Relaxed structures from a DFT study of Mg on Si's site at the Si core of the Lomer edge dislocation in SiC (F-43m)

They can include metastable forms and reference structures, such as a clean host or a free molecule. Learned potentials proposed many of the starting structures, and made any amorphous part.

The defect in the dipole's cell (C280MgSi279, charge -1, net moment 1 μB), relaxed in r2SCAN:
560
Lattice="15.3561 -15.482 -1.5404 15.3562 15.482 1.5401 0 0 12.3218" pbc="T T T"
Si 15.304 -13.826 -0.001
C 13.909 -12.655 0.001
C 16.955 -12.73 0.002
Si 15.745 -9.399 0
Si 18.828 -9.447 0.004
Si 12.736 -9.319 0
Si 9.728 -9.205 0
C 20.437 -8.365 -0.002
C 14.275 -8.263 0
C 17.312 -8.307 0
C 8.188 -8.193 0
C 11.27 -8.206 0
Si 6.647 -5.154 -0.001
Si 9.723 -5.154 -0.001
Si 12.729 -5.063 -0.001
Si 15.728 -4.987 0
Si 18.82 -4.953 0
Si 21.966 -4.886 0
Si 25.121 -4.884 0
C 8.186 -4.172 -0.002
C 5.173 -4.059 0
C 11.191 -4.048 -0.002
C 14.162 -3.903 0
C 17.215 -3.862 0
C 20.339 -3.795 0
C 26.745 -3.793 0.001
C 23.542 -3.697 0
Si 6.986 -1.028 0.013
Si 9.312 -1.005 -0.004
Si 4.164 -0.679 0.016
Si 12.19 -0.663 -0.001
Si 1.112 -0.589 0.001
Si 15.249 -0.58 0
Si 18.355 -0.517 0
Si 28.724 -0.519 0
Si 21.549 -0.367 0
Si 25.533 -0.367 0
C 5.78 0.301 0.116
C 15.06 -14.911 1.541
Si 14.071 -11.566 1.54
Si 17.119 -11.636 1.54
C 18.756 -10.563 1.542
C 15.661 -10.491 1.541
C 12.676 -10.374 1.541
Si 8.188 -7.178 1.54
Si 11.271 -7.183 1.54
Si 14.284 -7.193 1.54
Si 17.323 -7.194 1.541
Si 20.438 -7.214 1.539
Si 23.545 -7.216 1.54
C 6.641 -6.174 1.54
C 9.735 -6.173 1.539
C 12.775 -6.113 1.539
C 15.786 -6.082 1.54
C 18.868 -6.081 1.54
C 21.989 -6.041 1.54
Si 8.187 -3.172 1.54
Si 5.24 -3.019 1.543
Si 11.116 -3.002 1.537
Si 14.036 -2.816 1.54
Si 17.095 -2.759 1.54
Si 20.255 -2.67 1.54
Si 26.828 -2.669 1.541
Si 23.542 -2.541 1.54
C 9.594 -2.033 1.534
C 12.444 -1.752 1.539
C 15.466 -1.67 1.54
C 18.56 -1.614 1.541
C 28.52 -1.615 1.541
C 21.77 -1.483 1.541
C 25.312 -1.483 1.541
Si 6.161 1.38 1.54
Si 10.144 1.445 1.537
Si 3.029 1.585 1.537
Si 13.332 1.6 1.539
Si 16.421 1.662 1.54
Si 19.44 1.757 1.54
Si 27.644 1.756 1.54
Si 22.255 2.084 1.541
Si 24.831 2.084 1.54
C 8.245 2.411 1.533
C 11.612 2.659 1.54
C 14.771 2.758 1.541
C 17.82 2.829 1.54
C 20.702 3.047 1.541
C 26.384 3.047 1.54
C 23.543 3.321 1.54
Si 6.633 5.922 1.534
Si 9.776 5.956 1.546
Si 12.914 6.044 1.543
Si 15.99 6.087 1.541
Si 18.997 6.164 1.54
Si 22.004 6.277 1.54
C 8.194 7.104 1.54
C 11.314 7.141 1.547
C 14.426 7.181 1.542
C 17.459 7.218 1.541
C 20.463 7.276 1.541
Si 18.993 10.412 1.54
Si 12.912 10.534 1.542
Si 15.999 10.493 1.541
C 14.512 11.62 1.541
C 17.559 11.572 1.541
C 6.768 -2.068 1.552
C 3.902 -1.78 1.55
C 4.754 2.648 1.554
Si 15.31 -13.824 3.081
C 13.913 -12.654 3.081
C 16.964 -12.729 3.081
Si 15.745 -9.397 3.081
Si 18.826 -9.446 3.081
Si 12.736 -9.318 3.08
Si 9.729 -9.205 3.08
C 20.434 -8.361 3.081
C 14.274 -8.263 3.081
C 17.311 -8.305 3.081
C 8.189 -8.193 3.08
C 11.27 -8.206 3.08
Si 6.65 -5.159 3.081
Si 9.727 -5.158 3.081
Si 12.731 -5.065 3.08
Si 15.729 -4.988 3.081
Si 18.821 -4.954 3.081
Si 21.966 -4.886 3.081
Si 25.12 -4.884 3.081
C 8.191 -4.178 3.082
C 5.174 -4.065 3.083
C 11.194 -4.05 3.079
C 14.164 -3.904 3.08
C 17.216 -3.862 3.081
C 20.339 -3.795 3.081
C 26.745 -3.793 3.081
C 23.542 -3.696 3.081
Si 7.027 -1.043 3.083
Si 9.33 -1.029 3.079
Si 4.167 -0.691 3.082
Si 12.194 -0.671 3.08
Si 1.119 -0.589 3.08
Si 15.249 -0.582 3.081
Si 18.355 -0.517 3.081
Si 28.728 -0.519 3.081
Si 21.549 -0.367 3.081
Si 25.535 -0.367 3.081
C 5.882 0.368 3.108
C 10.482 0.381 3.08
C 2.789 0.507 3.082
C 13.58 0.516 3.081
C 16.667 0.575 3.081
C 19.762 0.671 3.081
C 27.322 0.671 3.081
C 22.724 1.067 3.081
C 24.361 1.067 3.081
Si 8.203 3.565 3.073
Si 4.904 3.753 3.084
Si 11.476 3.762 3.08
Si 14.613 3.851 3.08
Si 17.66 3.918 3.081
Si 20.611 4.1 3.081
Si 26.477 4.1 3.081
Si 23.544 4.287 3.081
C 6.6 4.77 3.079
C 9.791 4.788 3.082
C 12.979 4.924 3.081
C 16.072 4.993 3.081
C 19.057 5.108 3.081
C 22.015 5.269 3.081
C 25.074 5.27 3.081
Si 11.304 8.282 3.083
Si 14.409 8.291 3.082
Si 17.445 8.287 3.081
Si 20.46 8.299 3.08
C 9.743 9.444 3.081
C 12.868 9.41 3.083
C 15.943 9.399 3.081
C 18.953 9.363 3.081
Si 14.631 12.721 3.082
Si 17.681 12.652 3.086
C 16.254 13.804 3.082
C 15.06 -14.911 4.621
Si 14.071 -11.566 4.621
Si 17.119 -11.636 4.621
C 18.756 -10.563 4.619
C 15.661 -10.49 4.621
C 12.676 -10.374 4.621
Si 8.189 -7.18 4.621
Si 11.273 -7.185 4.621
Si 14.284 -7.193 4.621
Si 17.324 -7.194 4.621
Si 20.438 -7.214 4.622
Si 23.545 -7.216 4.622
C 6.642 -6.176 4.621
C 9.737 -6.176 4.621
C 12.776 -6.113 4.621
C 15.787 -6.082 4.621
C 18.869 -6.081 4.622
C 21.989 -6.041 4.621
Si 8.188 -3.173 4.621
Si 5.246 -3.021 4.621
Si 11.12 -3.008 4.621
Si 14.038 -2.818 4.621
Si 17.095 -2.76 4.621
Si 20.256 -2.67 4.621
Si 26.829 -2.669 4.621
Si 23.542 -2.541 4.621
C 6.768 -2.057 4.621
C 9.6 -2.041 4.621
C 3.919 -1.77 4.621
C 12.446 -1.754 4.621
C 15.466 -1.67 4.621
C 18.56 -1.614 4.621
C 28.524 -1.615 4.621
C 21.77 -1.483 4.621
C 25.313 -1.483 4.621
Si 6.227 1.425 4.621
Si 10.143 1.437 4.621
Si 3.044 1.59 4.621
Si 13.329 1.599 4.621
Si 16.419 1.662 4.621
Si 19.439 1.757 4.621
Si 27.647 1.756 4.621
Si 22.255 2.084 4.621
Si 24.832 2.084 4.621
C 8.199 2.407 4.621
C 4.774 2.652 4.621
C 11.602 2.657 4.621
C 14.767 2.758 4.621
C 17.818 2.829 4.621
C 20.702 3.047 4.621
C 26.385 3.047 4.621
C 23.544 3.321 4.621
Si 6.627 5.931 4.621
Si 9.761 5.943 4.621
Si 12.908 6.041 4.621
Si 15.987 6.085 4.621
Si 18.996 6.164 4.621
Si 22.004 6.277 4.621
C 8.19 7.105 4.621
C 11.305 7.132 4.621
C 14.421 7.178 4.621
C 17.457 7.217 4.62
C 20.463 7.275 4.62
Si 18.993 10.408 4.622
Si 12.912 10.535 4.621
Si 15.997 10.49 4.622
C 14.513 11.62 4.622
C 17.558 11.566 4.624
C 5.882 0.368 6.134
Si 15.304 -13.826 6.162
C 13.909 -12.654 6.161
C 16.955 -12.73 6.16
Si 15.745 -9.398 6.161
Si 18.828 -9.447 6.157
Si 12.736 -9.318 6.162
Si 9.729 -9.205 6.162
C 20.437 -8.365 6.163
C 14.275 -8.263 6.161
C 17.312 -8.307 6.161
C 8.189 -8.193 6.162
C 11.27 -8.206 6.162
Si 6.65 -5.158 6.161
Si 9.727 -5.158 6.161
Si 12.731 -5.065 6.163
Si 15.729 -4.988 6.162
Si 18.821 -4.953 6.162
Si 21.966 -4.886 6.162
Si 25.121 -4.884 6.161
C 8.191 -4.178 6.16
C 5.174 -4.066 6.159
C 11.194 -4.05 6.164
C 14.164 -3.904 6.162
C 17.216 -3.862 6.161
C 20.339 -3.795 6.161
C 26.746 -3.793 6.161
C 23.542 -3.697 6.161
Si 7.027 -1.043 6.159
Si 9.33 -1.029 6.163
Si 4.167 -0.691 6.16
Si 12.194 -0.671 6.162
Si 1.119 -0.589 6.162
Si 15.249 -0.582 6.162
Si 18.355 -0.517 6.161
Si 28.728 -0.519 6.161
Si 21.55 -0.367 6.161
Si 25.535 -0.367 6.161
C 10.482 0.381 6.162
C 2.789 0.507 6.16
C 13.58 0.516 6.161
C 16.667 0.575 6.161
C 19.762 0.671 6.161
C 27.322 0.671 6.161
C 22.724 1.067 6.161
C 24.361 1.067 6.161
Si 8.203 3.565 6.169
Si 4.904 3.753 6.158
Si 11.476 3.762 6.162
Si 14.613 3.851 6.162
Si 17.661 3.918 6.161
Si 20.611 4.1 6.161
Si 26.477 4.1 6.161
Si 23.544 4.288 6.161
C 6.6 4.77 6.163
C 9.791 4.788 6.16
C 12.979 4.924 6.161
C 16.072 4.993 6.161
C 19.057 5.108 6.161
C 22.015 5.27 6.161
C 25.074 5.27 6.161
Si 11.304 8.281 6.159
Si 14.408 8.289 6.16
Si 17.444 8.285 6.161
Si 20.461 8.297 6.161
C 9.743 9.444 6.161
C 12.867 9.41 6.159
C 15.942 9.396 6.161
C 18.952 9.36 6.161
Si 14.633 12.721 6.161
Si 17.684 12.652 6.161
C 16.261 13.807 6.161
C 15.048 -14.914 7.701
Si 14.068 -11.567 7.702
Si 17.113 -11.643 7.704
C 18.752 -10.565 7.698
C 15.659 -10.491 7.701
C 12.674 -10.374 7.702
Si 8.188 -7.178 7.702
Si 11.271 -7.183 7.702
Si 14.284 -7.193 7.702
Si 17.324 -7.196 7.702
Si 20.438 -7.216 7.703
Si 23.548 -7.217 7.702
C 6.642 -6.174 7.702
C 9.735 -6.173 7.703
C 12.776 -6.114 7.703
C 15.787 -6.083 7.702
C 18.869 -6.081 7.702
C 21.99 -6.042 7.702
Si 8.187 -3.172 7.702
Si 5.24 -3.019 7.699
Si 11.116 -3.002 7.705
Si 14.036 -2.816 7.702
Si 17.095 -2.759 7.702
Si 20.255 -2.67 7.701
Si 26.829 -2.67 7.701
Si 23.542 -2.541 7.701
C 6.768 -2.068 7.69
C 9.594 -2.033 7.709
C 3.902 -1.78 7.692
C 12.444 -1.752 7.703
C 15.465 -1.67 7.702
C 18.56 -1.614 7.701
C 28.52 -1.616 7.701
C 21.77 -1.483 7.701
C 25.312 -1.483 7.701
Si 6.161 1.38 7.701
Si 10.144 1.445 7.705
Si 3.029 1.585 7.705
Si 13.332 1.601 7.703
Si 16.421 1.662 7.702
Si 19.44 1.757 7.702
Si 27.644 1.756 7.702
Si 22.255 2.084 7.701
Si 24.831 2.084 7.701
C 8.245 2.411 7.709
C 4.754 2.648 7.688
C 11.612 2.659 7.702
C 14.771 2.758 7.702
C 17.82 2.829 7.701
C 20.703 3.047 7.701
C 26.384 3.048 7.701
C 23.543 3.321 7.701
Si 6.633 5.922 7.708
Si 9.776 5.955 7.697
Si 12.914 6.044 7.7
Si 15.989 6.086 7.701
Si 18.997 6.164 7.702
Si 22.004 6.277 7.702
C 8.194 7.104 7.702
C 11.314 7.141 7.695
C 14.425 7.18 7.7
C 17.458 7.218 7.701
C 20.464 7.276 7.702
Si 18.993 10.408 7.7
Si 12.912 10.533 7.7
Si 15.997 10.489 7.7
C 14.513 11.619 7.701
C 17.557 11.565 7.698
C 5.78 0.3 9.126
Si 15.292 -13.828 9.242
C 13.9 -12.655 9.242
C 16.929 -12.736 9.242
Si 18.83 -9.452 9.242
Si 15.745 -9.399 9.242
Si 12.736 -9.319 9.242
Si 9.728 -9.205 9.242
C 20.437 -8.366 9.242
C 14.275 -8.264 9.242
C 17.314 -8.309 9.242
C 8.188 -8.193 9.242
C 11.27 -8.206 9.242
Si 6.647 -5.154 9.243
Si 9.723 -5.154 9.244
Si 12.729 -5.063 9.243
Si 15.728 -4.987 9.242
Si 18.82 -4.953 9.242
Si 21.966 -4.887 9.242
Si 25.122 -4.884 9.242
C 8.186 -4.172 9.245
C 5.173 -4.059 9.242
C 11.191 -4.049 9.244
C 14.162 -3.903 9.242
C 17.215 -3.862 9.242
C 20.339 -3.795 9.242
C 26.746 -3.793 9.241
C 23.542 -3.697 9.242
Si 6.986 -1.028 9.229
Si 9.312 -1.005 9.247
Si 4.164 -0.679 9.226
Si 12.19 -0.663 9.243
Si 1.112 -0.589 9.241
Si 15.249 -0.58 9.242
Si 18.355 -0.516 9.242
Si 28.724 -0.519 9.241
Si 21.549 -0.367 9.242
Si 25.533 -0.367 9.241
C 10.489 0.391 9.246
C 2.76 0.498 9.238
C 13.585 0.517 9.242
C 16.67 0.575 9.242
C 19.763 0.671 9.242
C 27.317 0.669 9.241
C 22.724 1.067 9.242
C 24.36 1.067 9.241
Si 4.906 3.735 9.227
Si 11.499 3.769 9.243
Si 14.623 3.852 9.242
Si 17.665 3.918 9.242
Si 20.612 4.1 9.242
Si 26.476 4.1 9.242
Si 23.544 4.287 9.242
C 9.828 4.82 9.226
C 12.995 4.931 9.24
C 16.078 4.995 9.241
C 19.059 5.109 9.242
C 22.016 5.27 9.242
C 25.073 5.27 9.242
Si 11.305 8.281 9.24
Si 14.411 8.291 9.241
Si 17.446 8.287 9.242
Si 20.461 8.299 9.242
C 9.745 9.443 9.242
C 12.869 9.41 9.241
C 15.944 9.399 9.242
C 18.953 9.363 9.242
Si 14.631 12.721 9.241
Si 17.681 12.651 9.236
C 16.254 13.804 9.24
Si 8.289 3.573 9.255
C 6.618 4.75 9.25
C 15.048 -14.914 10.783
Si 14.068 -11.567 10.781
Si 17.113 -11.643 10.78
C 18.752 -10.565 10.785
C 15.659 -10.491 10.782
C 12.674 -10.374 10.782
Si 8.187 -7.178 10.782
Si 11.271 -7.183 10.782
Si 14.284 -7.193 10.782
Si 17.324 -7.196 10.781
Si 20.438 -7.215 10.781
Si 23.548 -7.217 10.781
C 6.641 -6.174 10.782
C 9.734 -6.173 10.782
C 12.775 -6.114 10.782
C 15.787 -6.082 10.782
C 18.868 -6.081 10.781
C 21.99 -6.042 10.781
Si 8.176 -3.158 10.782
Si 5.237 -3.008 10.782
Si 11.11 -2.997 10.782
Si 14.034 -2.815 10.782
Si 17.094 -2.759 10.782
Si 20.255 -2.67 10.782
Si 26.828 -2.67 10.782
Si 23.542 -2.541 10.782
C 6.757 -2.043 10.782
C 9.588 -2.027 10.782
C 3.909 -1.761 10.782
C 12.442 -1.75 10.782
C 15.464 -1.669 10.782
C 18.559 -1.613 10.782
C 28.519 -1.616 10.782
C 21.77 -1.483 10.782
C 25.311 -1.483 10.782
Mg 6.527 1.443 10.782
Si 10.18 1.496 10.782
Si 3.008 1.573 10.782
Si 13.348 1.608 10.782
Si 16.427 1.663 10.782
Si 19.442 1.757 10.782
Si 27.639 1.755 10.782
Si 22.255 2.084 10.782
Si 24.83 2.084 10.782
C 8.5 2.499 10.782
C 4.575 2.718 10.782
C 11.667 2.664 10.782
C 14.789 2.758 10.782
C 17.825 2.829 10.782
C 20.704 3.048 10.782
C 26.381 3.048 10.782
C 23.543 3.321 10.782
Si 6.633 5.919 10.782
Si 9.78 5.954 10.782
Si 12.918 6.044 10.782
Si 15.992 6.087 10.782
Si 18.998 6.165 10.782
Si 22.004 6.277 10.782
C 8.195 7.103 10.782
C 11.317 7.14 10.782
C 14.428 7.182 10.782
C 17.46 7.219 10.782
C 20.464 7.276 10.782
Si 18.994 10.412 10.782
Si 12.912 10.534 10.782
Si 15.999 10.493 10.782
C 14.513 11.62 10.782
C 17.559 11.572 10.782
C 10.489 0.391 12.318
C 2.76 0.498 12.326
C 13.585 0.517 12.322
C 16.67 0.575 12.322
C 19.763 0.671 12.322
C 27.317 0.669 12.322
C 22.724 1.067 12.322
C 24.36 1.067 12.322
Si 8.289 3.573 12.308
Si 4.906 3.734 12.336
Si 11.5 3.769 12.322
Si 14.623 3.852 12.322
Si 17.665 3.918 12.322
Si 20.612 4.1 12.322
Si 26.476 4.1 12.322
Si 23.544 4.287 12.322
C 6.618 4.75 12.314
C 9.828 4.821 12.338
C 12.995 4.931 12.325
C 16.078 4.995 12.323
C 19.059 5.109 12.322
C 22.015 5.27 12.322
C 25.073 5.27 12.322
Si 11.306 8.282 12.324
Si 14.411 8.291 12.323
Si 17.446 8.288 12.322
Si 20.46 8.299 12.322
C 9.745 9.444 12.322
C 12.869 9.41 12.323
C 15.944 9.4 12.323
C 18.953 9.364 12.322
Si 14.631 12.722 12.322
Si 17.687 12.662 12.322
C 16.252 13.805 12.322
